optB88-vdW//rev-vdW-DF2 predicts that the reaction SiClI3* → SiI3* + Cl* on Co/Si-terminated CoSi(100) (remark: the same calculation in rev-vdW-DF2 missed its lab check) has an Ea,app (from the gas-phase reactant) of -1.85 eV.
DFT-r2SCAN predicts that interstitial hydrogen in amorphous InGaZnO₄ (q = -1, O–H configuration, O bonds to In/Ga/In of 2.10/2.22/2.28 Å, second-shortest H–O distance 1.63 Å) (remark: a learned potential made the glass; this method's wavenumbers just missed their lab check) has a harmonic O–H stretch wavenumber of 2817 cm^-1, a r(O–H) of 1.011 angstrom and a Bader atomic charge of H of 0.62 e.
DFT-r2SCAN gives an O atom (bonded to 1 In and 2 Ga; 2.56 Å from the defect) at interstitial H (charge -1; as H on metal; nearest metals Ga at 1.6 Å, In at 1.8 Å, Ga at 3.3 Å, In at 3.3 Å and In at 3.5 Å) in amorphous InGaO_x (In/Ga = 1/1) (remark: such values missed their lab check; a learned potential made the glass; usually not the lowest form at this charge; includes a lasting rearrangement of the glass) a C_Q(¹⁷O) of 3.78 MHz and an asymmetry ηQ of the quadrupole coupling tensor of 0.25.
rev-vdW-DF2 gives the elementary step P2* → 2P* on the Mo(321) surface (remark: not checked against measurements) a surface reaction energy ΔE, each adsorbate in its own cell of -1.56 eV.
vdW-DF2 predicts that EtI adsorbed on Ru(0001), with a quarter layer of O in hcp hollows (2×2) (not dissociated, surface concentration 0.99E14 cm-2) (remark: not checked against measurements) has a ΔE_ads (negative means binding) of -0.88 eV.
DFT-HSE06 predicts that CaGe₂Ir₂ (I4/mmm) (crystal structure from r2SCAN) has a ⟨vF⟩ of 8.57 ×10⁵ m/s.
RPBE on r2SCAN geometries predicts that Au on Ta's site in amorphous Ta2N (mean over sites) (remark: not checked against measurements; a learned potential made the glass) has a substitutional energy with respect to bulk gold and bulk tantalum of 2.08 eV.
r2SCAN+rVV10 predicts that K/1H-MoS₂ monolayer with one upper-face S monovacancy (one K atom, no substrate) (adsorption minimum, atom coming from beneath the sheet) has a QTAIM charge of K of 0.90 e, a Hirshfeld spin population of K, N↑ − N↓ of 0.00 Bohr magnetons, a total magnetic moment of 1 Bohr magnetons and a distance of closest approach between K and S atoms of 3.08 angstrom.
DFT-r2SCAN predicts that polar orthorhombic (Pca21) HfO₂ with Sc on 3.12% of the cation sites and F on 1.56% of the anion sites (mechanically free, single Hf₃₁ScO₆₃F SQS, monodomain, long axis as 1, polarization as 3, sign of P taken from the fluorite reference) (remark: not checked against measurements) has a stiffness tensor element c11 of 386 GPa, a stiffness tensor element c22 of 413 GPa, a stiffness tensor element c33 of 408 GPa, a stiffness tensor element c23 of 132 GPa, a stiffness tensor element c13 of 110 GPa and a stiffness tensor element c12 of 146 GPa.
DFT-r2SCAN gives P on N's site next to interstitial N in wurtzite GaN (P63mc) (in its lowest form at each charge) (remark: not checked against measurements) a donor level (0/1+) above Ev of 1.19 eV, a pressure dependence of the (+1/0) level above EV, d(ET − EV)/dP of 20 meV/GPa and a d[EC − ε(+1/0)]/dP of 16 meV/GPa.
PBEsol on HSE06 geometries gives B on Si's site next to a vacancy of O in Si2N2O (Cmc21) (charge 0, spin 1/2, about C1 symmetry, nucleus: N with 3 Si at 1.72 to 1.73 Å, 1.73 Å from the atom with the most spin) an isotropic part of the nitrogen-14 hyperfine tensor of 21.7 MHz, a dipolar hyperfine coupling T of ¹⁴N (A∥ = A_iso + 2T) of 3.40 MHz, an e²Qq/h (¹⁴N) of -1.97 MHz and a spin-up minus spin-down electron count in the atom's Voronoi cell of 0.071 electrons.
HSE06 (relaxed in HSE06) gives O vacancy in amorphous In–Ga–Zn–O with a cation ratio In:Ga:Zn of 1:1:2 (realization no. 1 of the 162-atom cell) (remark: a learned potential made the glass; not checked against measurements; the RPA puts such levels lower in energy; corrected for the glass's own relaxation) an E_CBM − ε(+2/0), each charge state in its own ground-state site of 0.13 eV.
harmonic transition-state theory on optB88-vdW//rev-vdW-DF2 gives the reaction CH3NHCH* → CH3NHC* + H* on Rh(111) (remark: the same calculation in rev-vdW-DF2 missed its lab check on barriers) a log10 kf(200 °C) in s⁻¹ of 8.9, a log10 kf(300 °C) in s⁻¹ of 9.8, a log10 kf(400 °C) in s⁻¹ of 10.4 and a log10 of the reverse rate constant in s⁻¹ at 300 °C, per site at unit coverages of 3.7.
ωB97M(2)//PBE0-D3(BJ) gives the gas-phase reaction PH2(NEtMe) → PH3 + MeN=CHMe (remark: not checked against measurements) a heat of reaction at 298 K (ΔH, negative if exothermic) of 59.6 kJ/mol.
HSE06 on r2SCAN+rVV10 geometries gives zincblende ZnO with 16.7% Cd cation substitution (relaxed lattice parameters and positions (zero stress), one Zn₄₀Cd₈O₄₈ SQS, no configurational averaging) (remark: this method missed its lab check) a calculated bandgap energy (counting any defect levels) of 2.0 eV.
CCSD(T)//ωB97X-D3(BJ) predicts that the gas-phase dissociation SiH(OEt) → Si(OEt) + H (remark: not checked against measurements) has an energy required to break the bond at T = 0 K of 3.18 eV.